Computed values

## gaseous SeH(NiPr2)⁺, doublet, cation of: (diisopropylamido)hydridoselenium
ωB97X-D3(BJ) results
remark: the ion is at best metastable
Se-H distance (center to ligand): 1.468 Å
Se-N distance: 1.780 Å
H-Se-N angle: 95 degrees